Q: What does RPBE on rescaled rev-vdW-DF2 geometries give for one Ta atom replacing one Al atom 2.9 Å under the Al-terminated (100) face of NiAl (remark: the same calculation in rev-vdW-DF2 missed its lab check on pure metals)?
A: The E_seg (vs. equivalent site 5.7 Å deep, negative when this site is preferred) is -0.18 eV.

Task: estimate the PBEsol on r2SCAN geometries result for Ni on Ti's site at the coherent twin boundary through the cations on (111) in TiN [Fm-3m] (remark: not checked against measurements).
Answer: segregation energy at the site closest to the fault plane (negative = bound) -0.123 eV and segregation energy to the near-fault site favored by r2SCAN, though not by this method, with negative values indicating binding -0.006 eV

Q: What does BEEF-vdW on rescaled rev-vdW-DF2 geometries give for one Ir atom filling a single Rh vacancy 0.2 Å beneath the Al/Rh-terminated (110) facet of RhAl (remark: the same calculation in rev-vdW-DF2 missed its lab check on pure metals; reference state: run without spin, though it may be magnetic)?
A: The E_seg (vs. equivalent site 4.3 Å deep, negative when this site is preferred) is 0.00 eV.

Q: What does r2SCAN+rVV10 on rescaled rev-vdW-DF2 geometries give for Co-doped Cu(111) (one substitutional dopant, site 2.1 Å below the surface) (remark: the same calculation in rev-vdW-DF2 missed its lab check on pure metals; its moment differs between functionals, so its structure may too; a lower magnetic state may have been missed; reference state: its moment differs between functionals, so its structure may too)?
A: The E_seg (vs. equivalent site 4.1 Å deep, negative when this site is preferred) is 0.03 eV.

Q: What does BEEF-vdW on rescaled rev-vdW-DF2 geometries give for substitutional Rh at the Co site 0.1 Å below the Co/Si-terminated CoSi(100) surface (remark: the same calculation in rev-vdW-DF2 missed its lab check on pure metals)?
A: The E_seg (vs. equivalent site 4.3 Å deep, negative when this site is preferred) is -0.77 eV.

Q: What does HSE06 on r2SCAN geometries (VASP) give for C_Sb at the ISF on the (111) plane in aluminum antimonide (AlSb) [F-43m, #216] (charge -1) (remark: not checked against measurements; uncertain by about 0.005 eV from the potential step across the fault)?
A: The dopant segregation energy at the site closest to the fault plane, taken from the side of the polar fault with the lower dopant energy, negative values meaning segregation is favored is 0.032 eV and the minimum segregation energy over sites near the planar fault, for the side of the polar fault on which the defect has the lower energy, negative if bound to the fault is 0.010 eV.